First-principles data

1. KTl2Ag3S3 (space group P63/mmc): r2SCAN+rVV10 theoretical band gap 0.41 eV
2. BSF (space group P3m1, #156): rev-vdW-DF2 atomic volume 13.8 A^3/atom
3. thallium barium protactinium oxide (TlBa2PaO6) (space group P21/c, #14): r²SCAN formation energy from the elements -2.87 eV/atom
4. beryllium manganese fluoride (Be2MnF6) (space group I-42m, #121): r2SCAN+U formation energy from the elements -3.25 eV/atom
5. cobalt aluminum fluoride (CoAlF6) (space group Cmm2, #35): r2SCAN+U atomic volume 12.7 A^3/atom
6. Lu-Os compound LuOs2 (space group Fd-3m, #227), (111) slab: r²SCAN surface energy per unit area 2.43 J/m^2
7. cesium copper aluminum fluoride (Cs2CuAlF6) (space group Fm-3m, #225): r²SCAN theoretical Eg^dir 2.03 eV
8. Nb-Co-Ga compound NbCoGa8 (space group Pm-3m, #221): r²SCAN mass density 6.32 g/cm^3, E_hull (compound itself excluded from the hull) 71 meV/atom, cohesive energy (E_coh) 3.53 eV/atom, N(EF) 0.21 per eV per atom
9. calcium palladium chloride (CaPdCl6) (space group P-31c, #163): r2SCAN+rVV10 reaction energy for Cl2 evolution 0.50 eV per molecule, weight fraction released as Cl2 in the first step 9.9 %
10. NiAs-type CoAs: r²SCAN formation energy from the elements -0.16 eV/atom; vs observed: CoAs (Pnma): formation enthalpy = -56.9 kJ/mol
11. cesium cobalt iron oxide (CsCoFeO4) (space group C2, #5): r2SCAN+U magnetic moment per atom 0.00 μB/atom
12. KSn2Br5 (space group I4/mcm): r2SCAN+rVV10 atomic volume 30.8 A^3/atom
13. strontium platinum silicide (SrPt5Si3) (space group Cmcm, #63): r²SCAN mass density 12.15 g/cm^3, E_hull (compound itself excluded from the hull) -8 meV/atom, cohesive energy (E_coh) 5.80 eV/atom, N(EF) 0.33 per eV per atom
14. cesium manganese zinc antimonide (CsMn2Zn2Sb3) (space group P63/mmc, #194): r2SCAN+rVV10 mass density 5.50 g/cm^3, cohesive energy (E_coh) 2.70 eV/atom
15. Y2AlO3Cl3 (space group C2/m): r2SCAN+D4 magnetic moment per atom 0.00 μB/atom
16. K4Na2TeO6 (space group P21/c, #14): r²SCAN mass density 3.54 g/cm^3, E_hull (compound itself excluded from the hull) -27 meV/atom, cohesive energy (E_coh) 3.51 eV/atom
17. cesium gadolinium selenide (Cs5GdSe4) (space group P-4m2, #115): PBE magnetic moment per atom 0.70 μB/atom
18. Mn-Fe-Os-Ir compound Mn5FeOsIr3 (space group I41md, #109): r²SCAN atomic volume 13.5 A^3/atom
19. Lu5YCr2O12 (space group P1): r2SCAN+U mass density 8.13 g/cm^3, E_hull (compound itself excluded from the hull) 17 meV/atom
20. rubidium gold bromide (RbAu2Br7) (space group P1, #1): r2SCAN+rVV10 formation energy from the elements -0.55 eV/atom
21. lutetium cobalt carbide (LuCoC) (space group P42/mmc, #131): r²SCAN theoretical band gap 0.00 eV
22. Fe-Co compound Fe2Co (space group I4/mcm, #140): PBE largest atomic magnetic moment 2.68 μ_B, net magnetization 2.16 T, unsigned degree of spin polarisation at EF 65 %, energy of the lowest non-ferromagnetic order relative to the ferromagnetic state 75 meV per magnetic atom; vs observed: Fe2Co (phase not stated): saturation magnetisation = 2.43 T (298 K, saturation induction, approximate composition)
23. rubidium palladium chromium fluoride (RbPdCrF6) (space group F-43m, #216): r2SCAN+U mass density 4.33 g/cm^3
24. cesium rubidium telluride (CsRbTe) (space group P4/nmm, #129): PBE magnetic moment per atom 0.00 μB/atom
25. LaSeCl (space group P-62m, #189): PBE formation energy from the elements -2.21 eV/atom
26. cesium cadmium arsenide (CsCd4As3) (space group R-3m, #166): HSE06 formation energy from the elements -0.31 eV/atom
27. AlB2AsO6 (space group C2, #5): r²SCAN mass density 2.87 g/cm^3, E_hull (compound itself excluded from the hull) 53 meV/atom, cohesive energy (E_coh) 5.97 eV/atom
28. europium palladium arsenide (EuPdAs) (space group P63/mmc, #194): PBE formation energy from the elements -1.05 eV/atom
29. rubidium iron chloride (RbFe2Cl7) (space group P21, #4): PBE formation energy from the elements -1.10 eV/atom
30. magnesium hafnium palladium antimonide (MgHfPd2Sb2) (space group I-42d, #122): r²SCAN mass density 8.66 g/cm^3, cohesive energy (E_coh) 4.34 eV/atom
31. samarium erbium chloride (SmErCl6) (space group P-6, #174): r²SCAN formation energy from the elements -2.61 eV/atom
32. SrBeSi (space group P63/mmc): r²SCAN bulk elastic modulus 59 GPa